Relaxed structures from a DFT study of O on Si's site at the Lomer edge dislocation in Si (Fd-3m)

They can include metastable forms and reference structures, such as a clean host or a free molecule. Learned potentials proposed many of the starting structures, and made any amorphous part.

The defect in the dipole's cell (OSi559), relaxed in r2SCAN:
560
Lattice="19.118 -19.3038 -1.9265 19.1181 19.3038 1.9234 0 0 15.3992" pbc="T T T"
Si 19.146 -17.243 -0.002
Si 21.182 -15.868 -0.002
Si 17.319 -15.842 -0.002
Si 15.882 -11.682 -0.001
Si 19.618 -11.742 -0.002
Si 23.463 -11.736 -0.003
Si 12.113 -11.557 -0.001
Si 25.446 -10.373 -0.003
Si 10.188 -10.284 -0.001
Si 14.039 -10.295 -0.001
Si 17.774 -10.321 -0.002
Si 21.544 -10.35 -0.002
Si 8.273 -6.464 -0.001
Si 12.115 -6.465 -0.001
Si 15.824 -6.31 -0.001
Si 19.531 -6.195 -0.002
Si 23.397 -6.171 -0.003
Si 27.352 -6.041 -0.003
Si 31.277 -6.042 -0.003
Si 10.194 -5.232 -0.001
Si 6.49 -5.015 -0.001
Si 13.899 -5.018 -0.001
Si 17.579 -4.817 -0.002
Si 21.397 -4.808 -0.002
Si 25.291 -4.745 -0.005
Si 33.337 -4.746 -0.004
Si 29.314 -4.58 -0.004
Si 9.005 -1.238 -0.001
Si 11.389 -1.239 0
Si 5.407 -0.761 0.001
Si 14.989 -0.761 0
Si 1.532 -0.705 0.001
Si 18.869 -0.704 0.003
Si 22.749 -0.662 0.003
Si 35.898 -0.666 0
Si 26.666 -0.557 0.01
Si 31.981 -0.566 -0.006
Si 18.837 -18.593 1.923
Si 17.556 -14.489 1.921
Si 21.38 -14.498 1.922
Si 19.514 -13.111 1.921
Si 23.386 -13.139 1.921
Si 15.8 -13.001 1.917
Si 10.192 -9.003 1.924
Si 14.043 -9.011 1.923
Si 17.778 -8.984 1.923
Si 21.547 -8.958 1.922
Si 25.447 -8.938 1.922
Si 29.313 -8.932 1.922
Si 8.261 -7.738 1.925
Si 12.124 -7.74 1.923
Si 15.888 -7.624 1.924
Si 19.624 -7.564 1.923
Si 23.467 -7.573 1.922
Si 27.376 -7.489 1.922
Si 10.196 -3.987 1.924
Si 6.584 -3.714 1.924
Si 13.809 -3.716 1.924
Si 17.394 -3.459 1.923
Si 21.223 -3.437 1.923
Si 33.466 -3.352 1.923
Si 25.169 -3.35 1.922
Si 29.32 -3.122 1.922
Si 8.508 -2.471 1.924
Si 11.885 -2.473 1.924
Si 4.984 -2.094 1.925
Si 15.409 -2.096 1.923
Si 19.207 -2.055 1.923
Si 23.068 -2.024 1.923
Si 35.566 -2.023 1.922
Si 27.071 -1.913 1.923
Si 31.574 -1.905 1.922
Si 7.933 1.898 1.924
Si 12.468 1.897 1.924
Si 3.915 2.025 1.924
Si 16.498 2.026 1.923
Si 20.415 2.067 1.923
Si 24.319 2.124 1.923
Si 34.415 2.113 1.922
Si 30.793 2.461 1.922
Si 10.199 3.111 1.924
O 27.486 3.222 1.916
Si 6.031 3.343 1.924
Si 14.372 3.342 1.924
Si 18.355 3.436 1.924
Si 22.257 3.472 1.923
Si 32.766 3.712 1.922
Si 25.919 3.786 1.921
Si 29.008 3.904 1.921
Si 8.256 7.48 1.924
Si 12.134 7.48 1.924
Si 16.044 7.568 1.924
Si 19.887 7.563 1.924
Si 23.613 7.636 1.923
Si 27.376 7.755 1.922
Si 10.195 8.922 1.924
Si 14.061 8.93 1.924
Si 17.961 8.955 1.924
Si 21.724 8.994 1.923
Si 25.456 9.022 1.923
Si 23.68 13.002 1.923
Si 16.113 13.133 1.923
Si 19.976 13.112 1.923
Si 18.111 14.498 1.923
Si 21.926 14.493 1.923
Si 19.187 -17.249 3.848
Si 21.206 -15.867 3.847
Si 17.376 -15.844 3.847
Si 15.877 -11.686 3.843
Si 19.616 -11.743 3.846
Si 23.462 -11.736 3.846
Si 12.101 -11.574 3.835
Si 21.543 -10.35 3.846
Si 25.445 -10.374 3.847
Si 14.029 -10.307 3.84
Si 17.77 -10.324 3.845
Si 8.273 -6.465 3.85
Si 12.115 -6.466 3.848
Si 15.825 -6.309 3.848
Si 19.531 -6.195 3.848
Si 23.397 -6.171 3.848
Si 27.352 -6.041 3.848
Si 31.277 -6.042 3.848
Si 10.195 -5.232 3.849
Si 6.49 -5.015 3.849
Si 13.899 -5.018 3.848
Si 17.579 -4.817 3.848
Si 21.398 -4.808 3.848
Si 25.291 -4.746 3.849
Si 33.338 -4.746 3.849
Si 29.315 -4.58 3.849
Si 9.006 -1.237 3.848
Si 11.389 -1.238 3.848
Si 5.406 -0.76 3.849
Si 14.989 -0.76 3.846
Si 1.532 -0.705 3.848
Si 18.868 -0.705 3.845
Si 22.749 -0.662 3.843
Si 35.897 -0.667 3.844
Si 26.666 -0.556 3.835
Si 7.543 0.548 3.849
Si 12.852 0.547 3.848
Si 3.596 0.67 3.849
Si 16.802 0.669 3.848
Si 20.687 0.71 3.847
Si 24.567 0.765 3.849
Si 34.085 0.761 3.846
Si 10.196 4.571 3.849
Si 6.163 4.74 3.848
Si 14.229 4.739 3.848
Si 18.13 4.805 3.846
Si 21.951 4.816 3.846
Si 32.985 5.016 3.838
Si 29.266 5.207 3.815
Si 8.23 6.032 3.848
Si 12.162 6.031 3.848
Si 16.122 6.163 3.847
Si 19.992 6.193 3.845
Si 23.681 6.328 3.849
Si 31.193 6.448 3.828
Si 17.959 10.346 3.849
Si 21.725 10.327 3.849
Si 25.456 10.304 3.849
Si 14.061 10.365 3.849
Si 16.039 11.731 3.849
Si 19.879 11.745 3.849
Si 23.612 11.69 3.848
Si 12.133 11.815 3.849
Si 22.116 15.848 3.848
Si 18.29 15.868 3.849
Si 20.305 17.253 3.848
Si 10.194 -10.276 3.853
Si 31.98 -0.566 3.85
Si 30.509 1.204 3.87
Si 25.609 5.051 3.85
Si 27.387 6.503 3.865
Si 28.2 1.122 4.022
Si 18.842 -18.591 5.773
Si 17.57 -14.487 5.772
Si 21.387 -14.497 5.772
Si 19.522 -13.109 5.772
Si 23.39 -13.138 5.772
Si 15.817 -12.994 5.772
Si 10.196 -9 5.778
Si 14.04 -9.017 5.767
Si 17.776 -8.987 5.771
Si 21.547 -8.959 5.772
Si 25.447 -8.939 5.772
Si 29.313 -8.932 5.772
Si 8.262 -7.738 5.776
Si 12.127 -7.738 5.775
Si 15.885 -7.628 5.77
Si 19.623 -7.565 5.772
Si 23.467 -7.574 5.772
Si 27.375 -7.489 5.773
Si 10.196 -3.986 5.773
Si 6.583 -3.713 5.773
Si 13.809 -3.715 5.772
Si 17.394 -3.458 5.772
Si 21.224 -3.433 5.77
Si 25.167 -3.349 5.775
Si 33.461 -3.347 5.775
Si 29.315 -3.116 5.772
Si 8.507 -2.471 5.773
Si 11.886 -2.472 5.773
Si 4.984 -2.093 5.774
Si 15.409 -2.094 5.772
Si 19.206 -2.052 5.771
Si 23.068 -2.018 5.771
Si 35.563 -2.018 5.771
Si 27.065 -1.901 5.771
Si 31.565 -1.904 5.777
Si 7.937 1.898 5.773
Si 12.456 1.896 5.773
Si 3.931 2.023 5.774
Si 16.462 2.022 5.772
Si 20.322 2.053 5.772
Si 24.12 2.098 5.772
Si 34.508 2.098 5.771
Si 27.624 2.484 5.787
Si 30.988 2.481 5.77
Si 10.196 3.11 5.773
Si 6.039 3.343 5.773
Si 14.352 3.341 5.773
Si 18.304 3.436 5.772
Si 22.132 3.459 5.771
Si 25.705 3.732 5.765
Si 32.911 3.723 5.768
Si 29.305 4.003 5.766
Si 8.256 7.48 5.773
Si 12.134 7.479 5.773
Si 16.045 7.566 5.773
Si 19.889 7.561 5.772
Si 23.617 7.634 5.777
Si 27.381 7.771 5.786
Si 10.195 8.921 5.773
Si 14.062 8.929 5.773
Si 17.962 8.953 5.773
Si 21.726 8.992 5.774
Si 25.455 9.025 5.777
Si 23.681 13.002 5.773
Si 16.113 13.133 5.775
Si 19.976 13.112 5.774
Si 18.111 14.498 5.774
Si 21.926 14.493 5.774
Si 19.191 -17.248 7.698
Si 21.209 -15.866 7.697
Si 17.381 -15.842 7.698
Si 15.886 -11.681 7.699
Si 19.621 -11.742 7.698
Si 23.464 -11.736 7.697
Si 12.121 -11.555 7.699
Si 25.446 -10.374 7.697
Si 10.193 -10.285 7.699
Si 14.044 -10.292 7.699
Si 17.776 -10.32 7.698
Si 21.545 -10.35 7.697
Si 8.274 -6.462 7.699
Si 12.119 -6.462 7.698
Si 15.822 -6.315 7.697
Si 19.53 -6.196 7.696
Si 23.395 -6.172 7.698
Si 27.351 -6.041 7.698
Si 31.275 -6.041 7.698
Si 10.196 -5.231 7.698
Si 6.49 -5.014 7.698
Si 13.902 -5.016 7.698
Si 17.577 -4.819 7.696
Si 21.397 -4.807 7.696
Si 25.289 -4.746 7.7
Si 33.337 -4.745 7.699
Si 29.312 -4.577 7.697
Si 9.005 -1.239 7.698
Si 11.387 -1.24 7.699
Si 5.408 -0.761 7.699
Si 14.983 -0.763 7.697
Si 1.534 -0.706 7.699
Si 18.856 -0.71 7.697
Si 22.73 -0.667 7.697
Si 35.897 -0.665 7.697
Si 26.669 -0.544 7.693
Si 31.955 -0.544 7.696
Si 7.544 0.548 7.699
Si 12.847 0.547 7.698
Si 3.599 0.671 7.699
Si 16.792 0.669 7.698
Si 20.666 0.71 7.698
Si 24.538 0.766 7.699
Si 34.088 0.766 7.697
Si 28.122 1.246 7.706
Si 30.496 1.245 7.696
Si 10.195 4.57 7.698
Si 6.166 4.74 7.698
Si 14.224 4.739 7.698
Si 18.12 4.806 7.697
Si 21.936 4.817 7.697
Si 25.613 5.027 7.695
Si 33.008 5.023 7.695
Si 29.308 5.237 7.699
Si 8.231 6.032 7.698
Si 12.159 6.032 7.698
Si 16.117 6.165 7.698
Si 19.984 6.195 7.698
Si 23.685 6.314 7.697
Si 27.393 6.479 7.699
Si 31.226 6.474 7.696
Si 17.96 10.345 7.698
Si 21.725 10.326 7.7
Si 25.456 10.306 7.702
Si 14.061 10.365 7.699
Si 16.04 11.73 7.699
Si 19.879 11.744 7.699
Si 23.612 11.691 7.699
Si 12.132 11.815 7.699
Si 18.287 15.871 7.698
Si 22.114 15.85 7.697
Si 20.303 17.256 7.697
Si 18.842 -18.591 9.623
Si 17.57 -14.487 9.624
Si 21.387 -14.497 9.623
Si 19.522 -13.109 9.623
Si 23.39 -13.138 9.622
Si 15.817 -12.994 9.624
Si 10.196 -8.999 9.619
Si 14.041 -9.016 9.63
Si 17.777 -8.985 9.625
Si 21.545 -8.96 9.623
Si 25.446 -8.939 9.622
Si 29.313 -8.932 9.622
Si 8.262 -7.737 9.622
Si 12.127 -7.737 9.622
Si 15.886 -7.626 9.627
Si 19.624 -7.563 9.624
Si 23.465 -7.575 9.622
Si 27.375 -7.49 9.622
Si 10.195 -3.986 9.624
Si 6.583 -3.714 9.624
Si 13.808 -3.716 9.624
Si 17.391 -3.461 9.622
Si 21.219 -3.437 9.622
Si 25.165 -3.345 9.622
Si 33.46 -3.343 9.622
Si 29.313 -3.113 9.622
Si 8.507 -2.471 9.623
Si 11.885 -2.473 9.624
Si 4.984 -2.093 9.624
Si 15.406 -2.095 9.623
Si 19.202 -2.055 9.622
Si 23.061 -2.021 9.622
Si 35.564 -2.019 9.622
Si 27.059 -1.895 9.622
Si 31.564 -1.895 9.622
Si 7.937 1.897 9.624
Si 12.453 1.896 9.624
Si 3.933 2.023 9.624
Si 16.457 2.022 9.623
Si 20.315 2.054 9.623
Si 24.111 2.101 9.622
Si 34.512 2.1 9.621
Si 27.618 2.477 9.622
Si 30.996 2.476 9.622
Si 10.195 3.11 9.624
Si 6.04 3.343 9.624
Si 14.349 3.342 9.624
Si 18.298 3.437 9.623
Si 22.124 3.461 9.623
Si 25.702 3.729 9.622
Si 32.915 3.723 9.622
Si 29.306 3.99 9.622
Si 8.256 7.48 9.624
Si 12.134 7.479 9.624
Si 16.043 7.567 9.624
Si 19.886 7.562 9.623
Si 23.617 7.626 9.622
Si 27.381 7.753 9.622
Si 10.195 8.921 9.624
Si 14.061 8.93 9.624
Si 17.96 8.954 9.624
Si 21.727 8.988 9.623
Si 25.457 9.017 9.623
Si 23.679 13.005 9.622
Si 16.112 13.133 9.625
Si 19.974 13.113 9.623
Si 18.109 14.5 9.623
Si 21.924 14.495 9.623
Si 19.188 -17.249 11.548
Si 21.206 -15.867 11.548
Si 17.376 -15.844 11.548
Si 19.616 -11.744 11.549
Si 23.462 -11.736 11.548
Si 21.542 -10.351 11.548
Si 25.445 -10.374 11.548
Si 10.194 -10.276 11.544
Si 8.273 -6.464 11.548
Si 12.116 -6.465 11.549
Si 15.825 -6.308 11.549
Si 19.531 -6.194 11.548
Si 23.396 -6.171 11.546
Si 27.351 -6.041 11.546
Si 31.275 -6.04 11.547
Si 10.195 -5.231 11.549
Si 6.49 -5.015 11.549
Si 13.899 -5.017 11.549
Si 17.58 -4.815 11.549
Si 21.398 -4.806 11.549
Si 25.289 -4.746 11.544
Si 33.337 -4.744 11.545
Si 29.312 -4.577 11.547
Si 9.005 -1.239 11.548
Si 11.387 -1.24 11.549
Si 5.408 -0.761 11.549
Si 14.983 -0.762 11.548
Si 1.534 -0.706 11.55
Si 18.855 -0.71 11.548
Si 22.73 -0.667 11.548
Si 35.897 -0.665 11.547
Si 31.955 -0.544 11.548
Si 7.544 0.548 11.549
Si 12.847 0.547 11.549
Si 3.599 0.671 11.549
Si 16.792 0.669 11.548
Si 20.665 0.71 11.547
Si 24.537 0.766 11.546
Si 34.088 0.766 11.546
Si 28.122 1.246 11.538
Si 30.496 1.245 11.548
Si 10.195 4.57 11.549
Si 6.166 4.74 11.549
Si 14.224 4.738 11.549
Si 18.12 4.806 11.549
Si 21.937 4.817 11.549
Si 25.613 5.026 11.549
Si 33.008 5.023 11.548
Si 29.308 5.237 11.545
Si 8.231 6.032 11.549
Si 12.159 6.032 11.549
Si 16.117 6.165 11.549
Si 19.984 6.195 11.549
Si 23.685 6.314 11.548
Si 27.393 6.478 11.546
Si 31.225 6.473 11.547
Si 17.96 10.345 11.549
Si 21.725 10.327 11.546
Si 25.455 10.307 11.543
Si 14.06 10.365 11.549
Si 16.04 11.73 11.549
Si 19.878 11.745 11.547
Si 23.611 11.692 11.545
Si 12.132 11.815 11.549
Si 22.114 15.85 11.548
Si 18.288 15.87 11.548
Si 20.304 17.255 11.548
Si 15.877 -11.686 11.553
Si 12.101 -11.573 11.561
Si 14.029 -10.306 11.556
Si 17.77 -10.323 11.55
Si 26.669 -0.544 11.551
Si 18.837 -18.593 13.473
Si 17.556 -14.489 13.475
Si 21.38 -14.498 13.473
Si 19.513 -13.111 13.474
Si 23.386 -13.139 13.473
Si 15.8 -13.001 13.479
Si 10.192 -9.003 13.473
Si 14.043 -9.011 13.473
Si 17.777 -8.984 13.473
Si 21.547 -8.958 13.472
Si 25.447 -8.938 13.472
Si 29.313 -8.932 13.472
Si 8.261 -7.738 13.473
Si 12.124 -7.74 13.474
Si 15.888 -7.624 13.473
Si 19.624 -7.563 13.472
Si 23.467 -7.573 13.471
Si 27.376 -7.489 13.471
Si 10.195 -3.986 13.474
Si 6.583 -3.714 13.474
Si 13.809 -3.715 13.474
Si 17.395 -3.457 13.474
Si 21.224 -3.433 13.475
Si 25.167 -3.348 13.469
Si 33.461 -3.347 13.47
Si 29.315 -3.116 13.472
Si 8.507 -2.471 13.474
Si 11.885 -2.473 13.474
Si 4.984 -2.093 13.475
Si 15.408 -2.094 13.474
Si 19.207 -2.05 13.475
Si 23.068 -2.018 13.474
Si 35.563 -2.019 13.472
Si 27.065 -1.901 13.473
Si 31.565 -1.904 13.467
Si 7.937 1.897 13.474
Si 12.456 1.896 13.474
Si 3.931 2.023 13.474
Si 16.462 2.022 13.474
Si 20.322 2.053 13.474
Si 24.12 2.098 13.473
Si 34.508 2.098 13.472
Si 27.624 2.484 13.458
Si 30.988 2.481 13.475
Si 10.196 3.11 13.474
Si 6.039 3.343 13.474
Si 14.353 3.341 13.474
Si 18.304 3.436 13.475
Si 22.131 3.459 13.475
Si 25.704 3.732 13.48
Si 32.911 3.723 13.475
Si 29.305 4.003 13.478
Si 8.256 7.48 13.474
Si 12.134 7.479 13.474
Si 16.045 7.566 13.475
Si 19.889 7.561 13.475
Si 23.616 7.635 13.468
Si 27.381 7.771 13.458
Si 10.195 8.921 13.474
Si 14.062 8.929 13.474
Si 17.962 8.953 13.475
Si 21.726 8.992 13.471
Si 25.455 9.026 13.467
Si 23.68 13.002 13.472
Si 16.112 13.134 13.473
Si 19.975 13.113 13.473
Si 18.11 14.5 13.473
Si 21.926 14.494 13.473
Si 28.201 1.118 15.219
Si 7.543 0.548 15.399
Si 12.852 0.546 15.398
Si 3.596 0.67 15.399
Si 16.802 0.669 15.398
Si 20.687 0.71 15.398
Si 24.567 0.765 15.396
Si 34.086 0.761 15.397
Si 30.51 1.204 15.374
Si 10.196 4.571 15.399
Si 6.163 4.74 15.399
Si 14.229 4.739 15.399
Si 18.13 4.805 15.401
Si 21.951 4.816 15.4
Si 32.985 5.016 15.406
Si 25.608 5.053 15.393
Si 29.267 5.209 15.428
Si 8.229 6.032 15.399
Si 12.162 6.031 15.399
Si 16.122 6.163 15.4
Si 19.992 6.193 15.401
Si 23.68 6.329 15.395
Si 31.194 6.449 15.415
Si 27.387 6.503 15.379
Si 17.959 10.346 15.398
Si 21.725 10.327 15.396
Si 25.456 10.304 15.396
Si 14.06 10.366 15.398
Si 16.04 11.731 15.398
Si 19.879 11.745 15.397
Si 23.612 11.69 15.397
Si 12.132 11.815 15.398
Si 22.114 15.85 15.398
Si 18.287 15.871 15.399
Si 20.304 17.255 15.398
